Computed values

Task: estimate the DFT-PBEsol result for MgPb4Se4S (Immm) (remark: doubtful: the cell and its end members may not have kept one structure).
Answer: excess enthalpy over a mechanical mixture of Immm MgPb4S5 and Immm MgPb4Se5 2.203 meV atom⁻¹